| crystal | symmetry | system | functional | remark | result | experimental value |
|---|---|---|---|---|---|---|
| PtCuSrGe2 | I-4m2 | - | PET-OMat-S (machine-learned potential) | - | VRH shear modulus G 16.71 GPa; Young's modulus E in the Hill approximation 46.61 GPa; C11 129.5 GPa; C12 28.22 GPa; C13 60.47 GPa; C33 109.7 GPa | - |
| PtIrScMg | F-43m | - | DFT (PBEsol) | - | calculated energy gap 0.0 eV | - |
| BiInO4 | Cmmm | +1.5% biaxial strain in the (001) plane | DFT (r2SCAN) | without LO-TO splitting | maximum zone-center phonon frequency (no LO-TO splitting) 657 1/cm | - |
| TiMo5 | Cmmm | on the lattice of VMo5 | HSE03 | - | calculated energy gap 0.0 eV | - |
| SnIn2Rh2 | P-3m1 | +3% biaxial strain in the (0001) plane | HSEsol | without LO-TO splitting | maximum zone-center phonon frequency (no LO-TO splitting) 213 1/cm | - |
| Ti2ScN3 | P-3m1 | - | DFT (PBEsol) | doubtful: two programs disagree under PBEsol | C11 512.5 GPa | - |
| Cs2KIrH6 | Fm-3m | - | MACE-MPA-0 (machine-learned potential) | - | VRH shear modulus G 10.96 GPa; Young's modulus E in the Hill approximation 28.88 GPa; C11 36.99 GPa; C12 21.13 GPa; C44 13.61 GPa; Poisson's ratio (Hill) 0.318 | - |
| PtGeSi | P4/nmm | - | hybrid DFT (HSE06) | - | electronic DOS in a window of about ±0.2 eV centered on the Fermi energy 0.289 states/eV per atom | - |
| VTa3Nb2C3 | P3m1 | - | hybrid DFT (HSE06) | - | calculated energy gap 0.0 eV | - |
| Ag3SO4F | P-43m | at 8 GPa | PBEsol+D3(BJ) | - | V/N 12 Å³ per atom | - |
| AuKS | Cmcm | - | evGW0@PBEsol | - | calculated energy gap 3.3 eV | - |
| AgInS2O8 | C2/m | - | HSE03 | - | calculated smallest valence-to-conduction band gap at the same k-point 4.489 eV | - |
| In4AlN4Sb | R3m | - | DFT (r2SCAN) | - | density ρ 6.209 g/cm^3; mean nearest-neighbor separation 2.145 Å; unit cell dimension a 3.380 Å; cell length c 53.84 Å; N-site bond length averaged over the 4 nearest neighbours 2.096 Å | - |
| Pt3SnZrSe10 | P3m1 | at 6 GPa | r2SCAN+rVV10+SOC | - | V/N 21 Å³ per atom | - |
| Ag3Si2 | R-3m | - | SevenNet-l3i5 (machine-learned potential) | - | B_0 84 GPa | - |
| rhombohedral graphite (C) | R-3m | at 1 GPa | optB88-vdW | - | calculated energy gap 0.0 eV | C (diamond, Fd-3m) at ambient pressure: band gap 5.45 eV |